DFT results

A neutral O vacancy (site 1 of 3) in FeTeO3F [P21/c] (48-atom cell) was studied in HSE12 (remark: not the ground state), where its calculated E$_{LUMO}$ − E$_{HOMO}$ equals 1.485 eV, its net μ$_{spin}$ per cell equals 38 Bohr magnetons and its largest atomic spin magnetic moment equals 4.231 Bohr magnetons.

A neutral Zn monovacancy (VZn) in Hg3 Te4 Zn1 [Amm2] (32-atom supercell) was studied in DFT (LDA), where its calculated E$_{LUMO}$ − E$_{HOMO}$ equals 0.000 eV.

Within DFT (LDA), a Pb atom occupying a Ga lattice site (PbGa) (site 2 of 3) in Ga3 In2 N6 Sc1 [P3m1] (dopant: Pb, 8.33%) is found to have a calculated E$_{LUMO}$ − E$_{HOMO}$ of 0.000 eV.

A neutral Sb vacancy in CuSbSe [Pnma] (24-atom cell) was studied in DFT (LDA), where its calculated E$_{LUMO}$ − E$_{HOMO}$ equals 0.000 eV.

Within DD-r2SCANH, an As atom occupying a Se lattice site (AsSe) (site 1 of 3) in S7 Se3 Sn4 Zr1 [P3m1] (sublattice concentration 1/9) is found to have a calculated E$_{LUMO}$ − E$_{HOMO}$ of 0.000 eV.

A Sb atom occupying a Te lattice site (SbTe) in Cd3 Hg1 Te4 [I-42m] (sublattice concentration 1/16) was studied in optPBE-vdW, where its calculated E$_{LUMO}$ − E$_{HOMO}$ equals 0.000 eV.

A neutral Ga-on-As antisite defect (GaAs) (site 3 of 4) in Al1 As4 Ga5 N2 [P3m1] (48-atom supercell) was studied in hybrid DFT (HSE06), where its calculated E$_{LUMO}$ − E$_{HOMO}$ equals 0.000 eV.

A neutral Ta-on-Ga antisite in TaNiGa [F-43m] (24-atom cell) was studied in DFT (r2SCAN), where its calculated E$_{LUMO}$ − E$_{HOMO}$ equals 0.193 eV.

Within TM, a neutral P-on-In antisite (site 1 of 2) in In2GaP3 [Pmn21] (24-atom cell) is found to have a calculated E$_{LUMO}$ − E$_{HOMO}$ of 0.144 eV.

BiSb2Te3 [P-3m1] was studied in vdW-DF3-opt1, where its calculated E$_{LUMO}$ − E$_{HOMO}$ equals 0.000 eV.

Within CAM-B3LYP, a neutral Y monovacancy (VY) (site 2 of 3) in I10 Ru1 Y6 [P-1] (34-atom supercell) is found to have a calculated E$_{LUMO}$ − E$_{HOMO}$ of 2.952 eV, a net μ$_{spin}$ per cell of 1 Bohr magnetons and a largest atomic spin magnetic moment of 0.142 Bohr magnetons.

Within hybrid DFT (HSE06), a neutral Si monovacancy (VSi) (site 3 of 4) in Ge3 Si2 Sn2 [P1] (42-atom supercell) is found to have a calculated E$_{LUMO}$ − E$_{HOMO}$ of 0.000 eV.

A neutral Hg monovacancy (VHg) (next to 3 S and 1 Se) in Hg3 S2 Se1 [Cm] (36-atom supercell) was studied in DFT (LDA), where its calculated E$_{LUMO}$ − E$_{HOMO}$ equals 0.000 eV.

Within hybrid DFT (HSE06), an As atom occupying a Co lattice site (AsCo) in Al1 Co1 Mn2 [F-43m] (sublattice concentration 1/8) is found to have a calculated E$_{LUMO}$ − E$_{HOMO}$ of 0.043 eV.

A neutral O monovacancy (VO) (next to 2 In, 1 Mg and 1 Zn) in In4 Mg1 O8 Zn1 [R3m] (28-atom supercell) was studied in r2SCANh, where its calculated E$_{LUMO}$ − E$_{HOMO}$ equals 1.057 eV.

Within DD-RSH-CAM, a Cu atom occupying a Zn lattice site (CuZn) (site 3 of 3) in Ag2 Cd1 Ga2 S8 Zn3 [P1] (sublattice concentration 1/6) is found to have a calculated E$_{LUMO}$ − E$_{HOMO}$ of 3.227 eV, a net μ$_{spin}$ per cell of 1 Bohr magnetons and a largest atomic spin magnetic moment of 0.851 Bohr magnetons.

Within hybrid DFT (HSE06), an Al atom occupying a Sn lattice site (AlSn) (site 1 of 4) in Ge1 S4 Se1 Sn4 [Cm] (sublattice concentration 1/12) is found to have a calculated E$_{LUMO}$ − E$_{HOMO}$ of 0.000 eV.

A Tl atom occupying a Si lattice site (TlSi) (site 1 of 2) in B3 Si1 [Imma] (sublattice concentration 1/16) was studied in evGW0@r2SCAN, where its calculated E$_{LUMO}$ − E$_{HOMO}$ equals 0.732 eV.

Within hybrid DFT (HSE06), an I atom occupying a Po lattice site (IPo) in Fr1 Po2 Y1 [P6$_3$/mmc] (dopant: I, 25%) is found to have a calculated E$_{LUMO}$ − E$_{HOMO}$ of 0.000 eV.

Within DFT (r2SCAN), Se substituting for P (site 1 of 4) in TaNb5P6 [C2] (1 in 18) is found to have a calculated E$_{LUMO}$ − E$_{HOMO}$ of 0.000 eV.

A neutral W vacancy (next to 3 S and 3 Te) in WMoSTe3 [P3m1] (48-atom cell) was studied in hybrid DFT (HSE06), where its calculated E$_{LUMO}$ − E$_{HOMO}$ equals 0.097 eV.

Within mBEEF, Cu4Zn2Sn2CSe7 [Cm] (middle pair) is found to have a calculated E$_{LUMO}$ − E$_{HOMO}$ of 0.000 eV.

Within hybrid DFT (HSE06), a neutral Ga monovacancy (VGa) (site 3 of 3) in Al1 Ga3 P4 [P-1] (32-atom supercell) (remark: doubtful: a missing or small moment may come from starting with too little spin, or none) is found to have a calculated E$_{LUMO}$ − E$_{HOMO}$ of 0.000 eV, a net μ$_{spin}$ per cell of 0.000 Bohr magnetons and a largest atomic spin magnetic moment of 0.000 Bohr magnetons.

Within mBEEF, a Re atom occupying a Ti lattice site (ReTi) in columbite titania (sublattice concentration 1/8) is found to have a calculated E$_{LUMO}$ − E$_{HOMO}$ of 0.938 eV.